Simulation summary

PbGaO4B (Pnma, orthorhombic) by r2SCAN => energy above hull 0.0 meV/atom, cohesive energy 5.41 eV/atom, density 6.79 g/cm³, formation energy with spin-orbit coupling -2.053 eV/atom
L21 InPd2Tm by r2SCAN => resistivity rise at 300 K 0.34 % per K, resistivity at 77 K 3.8 μΩ cm, resistivity of 8nm wire along best of three axes at 300 K 27 μΩ cm, current weighted mean free path at 300 K 6.5 nm, Drude lifetime at 300 K 7.5 fs, electronic thermal conductivity by Wiedemann Franz at 300 K 43 W/(m K)